Calculated properties

single Ni atom on free-standing monolayer 1H-MoSe₂ with one Se of the top layer substituted by O, adsorbed from above, 81-atom sheet supercell | r2SCAN+rVV10 | highest filled level relative to the vacuum (on the atom's side) -5.07 eV | lowest empty level relative to the vacuum (on the atom's side) -3.96 eV
clean Ru(0001), trimethylamine adsorbed, 1.01 nm² of surface per supercell | rev-vdW-DF2//r2SCAN+rVV10 (remark: this method missed its lab check on desorption) | molecular adsorption energy (negative if bound) -1.28 eV
reaction AlH3(N(CH3)3)* → AlH2(N(CH3)3)* + H* on Al-terminated γ-TiAl(110) | optB88-vdW//rev-vdW-DF2 (remark: this method puts whole depositions too far uphill) | reaction energy (each species adsorbed separately) -0.24 eV
clean Cu(111), surface Cu atom (bonded to 9 Cu, and to Cl of the adsorbate; 0.1 Å above the adsorbate-free surface's top heavy atom; one of 6 alike) beside reacted GaCl3 (split into ClGa (on Cu) and 2 × Cl (on Cu)), 1.14 nm⁻² coverage | r2SCAN on r2SCAN+rVV10 geometries (remark: other products may be lower) | Bader charge of Cu (ground state) 0.14 e | Bader charge of Cu (with the core hole, counting its charge) 0.63 e | range of the initial-state Cu 2p3/2 shifts over the like atoms (highest less lowest) 0.08 eV
ditantalum nitride in P3̄1m, Mn incorporated on the Ta sublattice, element-rich limits at μi = μi(pure element) or where a vacancy formation energy reaches zero, other compounds neglected | r²SCAN (remark: not checked against measurements) | solution energy (Ta-rich, Mn from bulk Mn) 1.22 eV | solution energy (N-rich, Mn from bulk Mn) -0.32 eV
amorphous InGaZnO_x (In/Ga/Zn molar ratio 2/1/3), O atom (bonded to 2 In, 1 Ga and 2 Zn; to 1 In, 1 Ga and 2 Zn without the defect; 3.50 Å from the defect) at an O vacancy holding one H (charge -1; as H on metal; the missing O was bonded to 1 In, 1 Ga and 2 Zn; nearest metals In at 1.9 Å, Ga at 1.9 Å, Zn at 2.4 Å, Zn at 2.4 Å and Zn at 3.4 Å) | r²SCAN (remark: not checked against measurements; a learned potential made the glass; it may ionize in a larger cell; metals trap two of the electrons, and in HSE06 such forms are almost never as stable as charge +1; without the cell's charged background, about 0.2 eV higher per unit of positive charge; with the core hole its sign may differ) | initial-state O 1s binding-energy shift (relative to its element's mean in the defect-free film) 0.07 eV | initial-state O 1s binding-energy shift (relative to the same atom without the defect) -0.41 eV
H₂ on acac-precovered Ir(111) (1.9 acac/nm²), 1.61 nm² cell, acac: acetylacetonate | rev-vdW-DF2 (remark: this method missed its lab check on clean surfaces; an adsorbed state may be short-lived) | adsorption energy (negative if bound) -0.10 eV
α-cristobalite SiO₂(101) slab bearing 4.9 single silanols (≡Si-OH) per square nanometer of surface, band of the Si-O stretch of OH bonded to Si (mixed with the motion of the slab's own bonds; one mode per cell) at the reacting site after the step O-H* + GaMe3 → O-GaMe2* + CH4, computational cell 1.6 nm² in area | r2SCAN+rVV10 (remark: the product may have lower forms) | mean length of the stretching bonds 1.628 Å | Cartesian force constant between the bond's two atoms (along the bond) 26.3 eV/Å² | share of the named motion in the band 74 %
tungsten in Pm3̄n, O bound to a monovacancy, lowest-energy W site, O coordinated by 4 W | PBEsol on rescaled r2SCAN geometries (remark: not checked against measurements) | binding energy of interstitial O to the vacancy (positive if they attract, without zero-point energy) 1.67 eV | binding energy of interstitial O to the vacancy (positive if they attract, with zero-point energy from r2SCAN) 1.71 eV
gas-phase dissociation IrCp(CO)(N2)⁺ → IrCp(N2)⁺ + CO | ωB97M-V//ωB97X-D3(BJ) (remark: not checked against measurements; far from the other functionals) | dissociation energy at 0 K 2.28 eV
monoclinic zirconia in P2₁/c, S incorporated on the O sublattice, Wyckoff 4e, neighbour shell 3 × Zr + 1 × O, d_avg = 2.21 Å | HSE06 (remark: a further charge may be stable) | highest stable charge 6 e
sinoite (disilicon dinitride oxide), Sb incorporated on the Si sublattice, charge +1, atom: N with 2 Si at 1.73 to 1.74 Å and 1 Sb at 1.92 Å, 1.9 Å from the defect | HSE06 ΔSCF on r2SCAN geometries (remark: such values missed their lab check) | core-level N 1s binding-energy shift (relative to the perfect crystal) 1.30 eV